Simulation summary

## HfCl4 adsorbed on α-cristobalite SiO2(101) with 4.9 Si-H per nm², coverage 0.61 per nm², intact
RPA+rSE@PBEsol//r²SCAN+rVV10 results
remark: not checked against measurements
Ead (negative values indicate attraction to the surface): -0.38 eV

## atomic fluorine adsorbed on the Si(100)-(2×1) surface with one OH and one H per dimer, all OH groups on the same side of the dimer row, adsorbate density 0.85 nm^-2
RPBE-D3//r²SCAN+rVV10 results
remark: not checked against measurements; a bond of the surface opens
Ead (negative values indicate attraction to the surface): -3.78 eV
adsorption energy per half F2 molecule consumed, free F2 as reference: -2.80 eV

## adsorbed CH2 on a fluorinated monoclinic HfO2 (-111) surface carrying 18.3 F atoms per nm², associative (non-dissociative) adsorption at 0.76 nm⁻²
ωB97M-V//r²SCAN+rVV10 results
remark: not checked against measurements; the surface is metastable, as it has a lower form; a bond of the surface opens
Ead (negative values indicate attraction to the surface): -2.33 eV

## NH3 adsorbed on Ir(111) precovered with 1.2 (MeCp) per nm², 1.61 nm² cell
optB88-vdW//rev-vdW-DF2 results
remark: the same calculation in rev-vdW-DF2 missed its lab check on clean surfaces
adsorption energy, with more negative values meaning stronger binding: -1.05 eV

## AlEt3 adsorbed on Si0.5Ge0.5(100), with OH on each dimer's Si and H on its Ge, on alternate sides of the row, coverage 0.82 per nm², intact
rev-vdW-DF2//r²SCAN+rVV10 results
remark: not checked against measurements; one random arrangement of the alloy; counts from the monomer, though the vapour can be largely dimers; at best metastable, as a reacted form is lower in r2SCAN+rVV10
Ead (negative values indicate attraction to the surface): -1.34 eV

## tricarbonyl(2,3-dimethylbutadiene)ruthenium adsorbed on amorphous Al2O3 with 7.2 OH per nm², associative (non-dissociative) adsorption at 0.90 nm⁻²
ωB97M-V//r²SCAN+rVV10 results
remark: not checked against measurements; one small patch, and a learned potential made the glass; the surface is metastable, as it has a lower form
Ead (negative values indicate attraction to the surface): -1.01 eV

## SiMe3(NHSiMe3) adsorbed on Mo(110), with half a layer of O in threefold hollows (2×1), coverage 0.89 per nm², intact
rev-vdW-DF2 results
remark: not checked against measurements
Ead (negative values indicate attraction to the surface): -0.77 eV

## Ti(OiPr)4 adsorbed on β-Si3N4(0001) with 6.0 NH2 and 6.0 NH per nm², coverage 0.67 per nm², intact
r²SCAN+rVV10 results
remark: not checked against measurements
Ead (negative values indicate attraction to the surface): -1.14 eV

## NMe3 adsorbed on Ru(0001), with a quarter layer of O in hcp hollows (2×2), associative (non-dissociative) adsorption at 0.99 nm⁻²
rev-vdW-DF2 results
remark: not checked against measurements
Ead (negative values indicate attraction to the surface): -1.29 eV